InGaS3 (Cm), (010) surface, 3.8 Å film; DFT (PBE); electron affinity (EA): 3.94 eV
ordered Sc₀.₅In₀.₅N, thin (110)-oriented layer, ~9 Å thick ({100} of the parent cubic lattice); DFT-LDA; electron affinity (EA): 4.08 eV
In₂AlSb₃(100) surface (No. 119), 6.8 Å thick; r2SCAN meta-GGA; electron affinity (EA): 4.54 eV
akimotoite (MgSiO3) (R-3), (0001) surface, 13.7 Å film; DFT (PBE); electron affinity (EA): 1.06 eV